Computed values

ZnTi4N5 (I4/m) by r²SCAN => difference in reflectivity between polarization directions at a wavelength of 633 nm 18 points, a* − b* 21
Nb2ON2F (Cmmm), wavelength: 633, thickness: 10 by GGA-PBEsol => difference in reflectivity between polarization directions at a wavelength of 633 nm 7 points, average C_abs/V of a small sphere in water (λ = 400–700 nm) 10.0 μm² per μm³, average C_abs/V of a small sphere in water (λ = 700–1350 nm) 20.6 μm² per μm³, mean imaginary relative permittivity ε″ due to interband transitions in the 800–2500 nm range 5.8
SrNbO3 (Imma) by r²SCAN => difference in reflectivity between polarization directions at a wavelength of 633 nm 0 points
Li4Au2InSn (P-4m2) by r²SCAN => difference in reflectivity between polarization directions at a wavelength of 633 nm 4 points
Nd₃ON₂ (Immm) by r²SCAN => difference in reflectivity between polarization directions at a wavelength of 633 nm 10 points, mean imaginary relative permittivity ε″ due to interband transitions in the 800–2500 nm range 1.3, average C_abs/V of a small sphere in water (λ = 700–1350 nm) 39.7 μm² per μm³, average C_abs/V of a small sphere in water (λ = 400–700 nm) 9.4 μm² per μm³
Zr4S5 (C2/m) by r²SCAN => difference in reflectivity between polarization directions at a wavelength of 633 nm 4 points, mean imaginary relative permittivity ε″ due to interband transitions in the 800–2500 nm range 23.9, average C_abs/V of a small sphere in water (λ = 700–1350 nm) 3.4 μm² per μm³, average C_abs/V of a small sphere in water (λ = 400–700 nm) 31.2 μm² per μm³
Ac₂O₂Te₅ (Cmcm) by r²SCAN => difference in reflectivity between polarization directions at a wavelength of 633 nm 78 points
Mg₃Sc₄O₈ (R-3m), wavelength: 633, thickness: 10 by r²SCAN => difference in reflectivity between polarization directions at a wavelength of 633 nm 14 points, average C_abs/V of a small sphere in water (λ = 400–700 nm) 5.2 μm² per μm³, average C_abs/V of a small sphere in water (λ = 700–1350 nm) 32.1 μm² per μm³, mean imaginary relative permittivity ε″ due to interband transitions in the 800–2500 nm range 5.5
Na₄NbO₄ (I-42m) by r²SCAN => difference in reflectivity between polarization directions at a wavelength of 633 nm 13 points, mean imaginary relative permittivity ε″ due to interband transitions in the 800–2500 nm range 3.0, average C_abs/V of a small sphere in water (λ = 700–1350 nm) 30.4 μm² per μm³, average C_abs/V of a small sphere in water (λ = 400–700 nm) 11.4 μm² per μm³
Hg₉Al₂Ge₄F₂₄ (P-3) by r²SCAN+D4 => difference in reflectivity between polarization directions at a wavelength of 633 nm 85 points
Cd₂B₉N₉ (P2/m), wavelength: 633, thickness: 10 by r²SCAN => difference in reflectivity between polarization directions at a wavelength of 633 nm 59 points
LaSm2Th4N7 (P1) by r²SCAN => difference in reflectivity between polarization directions at a wavelength of 633 nm 5 points, a* − b* 59